DFT results

Within GGA-PBEsol, an ordered Mg0.5Zn0.5O(010) slab (Cm) (8.2 Å film) is found to have an ionization energy of 5.72 eV.
Bi substituting for Sn in Sn2SiGeO8 (Immm) (25% Bi) was studied in GGA-PBEsol, where its unit-cell edge length a equals 6.089 angstrom, its unit-cell parameter b equals 6.445 angstrom, its unit cell dimension c equals 6.566 angstrom, its avg. dopant–NN distance (6 neighbors) equals 2.149 angstrom and its change in average atomic volume equals 3.608 %.